Simulation summary

Formula; Symmetry; Functional; Remark; Result
BiInRb₂Br₆; Fm3̄m; PET-OMat-S (machine-learned potential); -; formation enthalpy -1.3 eV per atom
ZnCuP₂O₇; C2/m; HSE06; not the ground state; maximum local spin moment 0.805 μB